First-principles data

Within rev-vdW-DF2, atomic F on the Mo/Si-terminated tetragonal MoSi2(110) surface (3 F adatoms per cell (5.6 nm⁻²), the most weakly bound one in its preferred site while the rest remain adsorbed) is found to have a lowest of three vibrational eigenfrequencies with only the F atom free to move of 92 cm^-1, a F local vibrational mode (LVM) frequency, middle of three, host frozen of 101 cm^-1 and a F local vibrational mode (LVM) frequency, highest of three, host frozen of 546 cm^-1. an added fluorine atom in amorphous Cu50Ta50 (one simulation box, in the deepest energy well, surrounded by Ta at 2.11, 2.15, 2.24 and 2.57 Å) was studied in r2SCAN (remark: a learned potential made the glass), where its vibration frequency of the softest of the three fluorine modes in a static host equals 218 cm^-1, its vibrational wavenumber of F in the frozen host (intermediate of three modes) equals 343 cm^-1 and its ν_max of the three F modes (host fixed) equals 373 cm^-1.